bare Al(111), band of the umbrella of CH3 bonded to Si (2 modes per cell) at the reacting site after the step SiMe3* → SiMe2* + Me* (earlier: SiMe3(NMe2) dissociates at its bond to NMe2), 1.1 nm² cell by r2SCAN+rVV10 (remark: such values missed their lab check in r2SCAN+rVV10; the product may have lower forms) -> intensity-weighted ⟨ν̃_harm⟩ 1240 cm-1, harmonic band position after H → D exchange 959 cm-1
pristine (100) face of MgO, ordered monolayer of the sulfonic acid C10H5F17O3S (R-SO3H → RSO3* + H*, R = 1H,1H,2H,2H-perfluorodecyl, H* on a surface anion) by BEEF-vdW on rev-vdW-DF2 geometries (remark: not checked against measurements; a small difference, which magnifies errors) -> reaction energy ΔEr per molecule inserted into the monolayer (from 2.84 to 3.25 molecules/nm², negative if downhill) -2.5 eV, reaction energy ΔEr per molecule inserted into the monolayer (from 3.25 to 3.79 molecules/nm², negative if downhill) -3.1 eV
protonolysis reaction YCl3(g) + HI(g) → YCl2I(g) + HCl(g) by collision-limit rate theory on PW6B95-D3(BJ)//ωB97X-D3(BJ) (remark: the same calculation in ωB97M-V missed its lab check on rates; no saddle was found, and the real rate may be far lower) -> log10 of the upper-bound bimolecular rate constant in cm³/(molecule·s) at 100 °C (high-pressure limit) -10.2, log10 of the upper-bound bimolecular rate constant in cm³/(molecule·s) at 200 °C (high-pressure limit) -10.1, log10 of the upper-bound bimolecular rate constant in cm³/(molecule·s) at 300 °C (high-pressure limit) -9.9, log10 of the upper-bound bimolecular rate constant in cm³/(molecule·s) at 400 °C (high-pressure limit) -9.8
amorphous In-Ga-Zn oxide (In:Ga:Zn = 3:2:1), Ga atom (bonded to 4 O at 1.80 to 1.90 Å), defect-free, quenched sample 7 by LAK on r2SCAN geometries (remark: such values missed their lab check; a learned potential made the glass) -> C_Q(⁷¹Ga) 18.7 MHz
reactant complex (RC) for the ligand-exchange reaction ReF6 + AlH(CH3)2 → ReHF5 + Al(CH3)2F in the gas phase, total electron spin 1/2 by ωB97X-D3(BJ) -> Al–F distance (bond formed in the reaction) 2.19 Å, Mayer bond order of the Al–F bond formed in the reaction 0.17
short-circuited Au(001)/PbZr0.5Ti0.5O3(001)/Au(001) capacitor with a tetragonal P4mm film, 17 cation planes thick, ending in PbO, ordered alloy, fcc Au strained to fit the film, abrupt single-domain model by PBEsol with a finer k-mesh on r2SCAN+rVV10 geometries (remark: the same calculation in HSE06 missed its lab check) -> electron SBH at the interface on the tail side of the polarization vector 1.84 eV, conduction-band offset from the electrode Fermi level (P toward the interface) 0.77 eV, hole SBH at the interface on the tail side of the polarization vector 0.57 eV, Φp (P pointing toward the interface) 1.65 eV
amorphous indium gallium zinc oxide with an atomic ratio of In:Ga:Zn = 1:3:6, O atom (bonded to 1 In, 1 Ga and 1 Zn; 3.33 Å from the defect) at an O vacancy holding two H (charge +2; as one H on metal and a hydroxyl; the missing O was bonded to 3 In and 1 Zn; nearest metals In at 2.2 Å, In at 2.4 Å, Zn at 2.5 Å, In at 3.1 Å and In at 3.2 Å) by LAK on r2SCAN geometries (remark: such values missed their lab check; a learned potential made the glass) -> C_Q(¹⁷O) 4.71 MHz
TiN(001)/amorphous SiO2/TiN(001) with an excess of 1.7 O atoms nm⁻², Si atom (bonded to 2 O at 1.63 to 1.71 Å, 1 N at 1.76 Å and 1 Si at 2.56 Å; 1.4 Å from the defect's centre; 2.0 Å into the amorphous SiO2 from the electrode's outer plane) at an O vacancy (2.0 Å into the amorphous SiO2 from the electrode's outer plane) in a stack by PBEsol ΔSCF on r2SCAN geometries (remark: atoms' shifts narrowly missed their lab check; one small model of the interface; the shift's zero is unsure by a few tenths of an eV; the frozen core made Si's shifts 12% too large in test molecules) -> Si 2p XPS chemical shift from the mean binding energy 3–5.5 Å from the metal electrode in defect-free amorphous SiO2 -1.17 eV, Si 2p binding-energy shift excluding final-state screening, referenced to the average 3 to 5.5 Å from the metal in amorphous SiO2 without the defect 0.01 eV, core-hole screening contribution to the Si 2p binding energy shift, referenced to the average over sites 3–5.5 Å from the metal in defect-free a-SiO2 -1.18 eV